{"formula": "Ta3NbC4", "sg": "Pmmm", "case": "V_C⁰ center (site 2 of 3), pure-element reservoirs, 32-atom supercell", "xc": "PBEsol", "E_f [eV]": 0.53}
{"formula": "Ga3AsSb2", "sg": "P3m1", "case": "V_Ga⁰ center (next to 4 Sb), pure-element reservoirs, 24-atom supercell", "xc": "PET-OMat-S (machine-learned potential)", "E_f [eV]": 1.87}
{"formula": "MoCr3B4", "sg": "Amm2", "case": "V_Cr⁰ center (site 2 of 2), pure-element reservoirs, 24-atom supercell", "xc": "SevenNet-l3i5 (machine-learned potential)", "E_f [eV]": 2.49}
{"formula": "hexagonal vanadium diboride", "case": "N_i⁰ center, supercell of 24 atoms, under boron-rich conditions", "xc": "PBEsol", "remark": "doubtful: it includes the strain energy of another functional's geometry", "E_f [eV]": 4.63}
{"formula": "HfPtS2Se2", "sg": "Pm", "case": "V_Hf⁰ center, pure-element reservoirs, 24-atom supercell", "xc": "r2SCAN+D3(BJ)", "E_f [eV]": 8.19}
{"formula": "Nb4CN3", "sg": "Cm", "case": "V_Nb⁰ center (next to 3 C and 3 N), pure-element reservoirs, 24-atom supercell", "xc": "SevenNet-l3i5 (machine-learned potential)", "E_f [eV]": 4.06}
{"formula": "SrAg4AsSb", "sg": "R3m", "case": "V_Sr⁰ center, pure-element reservoirs, 28-atom supercell", "xc": "PBEsol", "E_f [eV]": 3.30}
{"formula": "SnGe7", "sg": "I-42m", "case": "V_Ge⁰ center (site 3 of 3), supercell of 32 atoms, under tin-rich conditions", "xc": "PET-OMAD-S (machine-learned potential)", "E_f [eV]": 1.93}
{"formula": "MgTe", "sg": "Fm-3m", "case": "neutral Te vacancy, 54-atom cell, Te-rich", "xc": "PET-MAD-S 1.6 (machine-learned potential)", "E_f [eV]": 2.43}
{"formula": "BiSb3Se4Te2", "case": "neutral Sb vacancy (site 3 of 3) in a sheet, 20-atom cell, from the pure elements", "xc": "MACE-MPA-0 (machine-learned potential)", "E_f [eV]": 1.56}
{"formula": "Tl3ClBr2", "sg": "P-6m2", "case": "H_i⁰ center, -2.4% biaxial strain in the (0001) plane of the ordered structure, 24-atom supercell, referenced to the pure elements", "xc": "MACE-MPA-0 (machine-learned potential)", "E_f [eV]": 1.55}
{"formula": "InGa5P6", "sg": "P1", "case": "V_Ga⁰ center (site 4 of 5), pure-element reservoirs, 24-atom supercell", "xc": "SevenNet-l3i5+D3(BJ) (machine-learned potential)", "E_f [eV]": 3.26}
{"formula": "InGa3Al2P6", "sg": "P1", "case": "V_P⁰ center (site 6 of 6), pure-element reservoirs, 24-atom supercell", "xc": "PET-OMat-S (machine-learned potential)", "E_f [eV]": 3.37}
{"formula": "chalcopyrite-type ZGP", "case": "V_P⁰ center, pure-element reservoirs, 32-atom supercell", "xc": "PBEsol", "remark": "doubtful", "E_f [eV]": 2.12}
{"formula": "HfTiSSe3", "sg": "P3m1", "case": "neutral S vacancy, 24-atom cell, from the pure elements", "xc": "PET-MAD-S 1.6 (machine-learned potential)", "remark": "doubtful: it includes the strain energy of another functional's geometry", "E_f [eV]": 2.86}
{"formula": "Ge9Sn", "sg": "R3m", "case": "V_Ge⁰ center (site 4 of 9), supercell of 30 atoms, under tin-rich conditions", "xc": "PW91", "remark": "doubtful: it includes the strain energy of another functional's geometry", "E_f [eV]": 1.92}
{"formula": "W2Se3Te", "sg": "P3m1", "case": "Se_W⁰ center (next to 6 Se), pure-element reservoirs, 24-atom supercell", "xc": "LDA", "remark": "doubtful: it includes the strain energy of another functional's geometry", "E_f [eV]": 4.49}
{"formula": "HfTi3Si4", "sg": "Pm", "case": "Si_i⁰ center, pure-element reservoirs, 32-atom supercell", "xc": "PBEsol", "E_f [eV]": 3.54}
{"formula": "molybdenum trisulphide", "sg": "Imma", "case": "V_Mo⁰ center, supercell of 32 atoms, under molybdenum-rich conditions", "xc": "PBEsol", "E_f [eV]": 2.88}
{"formula": "orthorhombic palladium monogermanide", "case": "B_i⁰ center, supercell of 32 atoms, under germanium-rich conditions", "xc": "r²SCAN", "E_f [eV]": 2.72}
{"formula": "TiCuAl", "sg": "P3m1", "case": "Cu_Ti⁰ center, pure-element reservoirs, 27-atom supercell", "xc": "PBEsol", "remark": "doubtful: it includes the strain energy of another functional's geometry", "E_f [eV]": 0.24}
{"formula": "RuIr", "sg": "P-6m2", "case": "V_Ir⁰ center, supercell of 36 atoms, under ruthenium-rich conditions", "xc": "LDA", "E_f [eV]": 2.37}
{"formula": "simple cubic germanium", "case": "V_Ge⁰ center, pure-element reservoirs, 32-atom supercell", "xc": "PBE", "remark": "doubtful: it includes the strain energy of another functional's geometry", "E_f [eV]": 0.44, "experiment": "Ge (Fd-3m): vacancy formation energy = 192.9 kJ/mol"}
{"formula": "B1 tantalum monocarbide", "case": "V_C⁰ center, supercell of 32 atoms, under carbon-rich conditions", "xc": "PBEsol", "E_f [eV]": 0.67}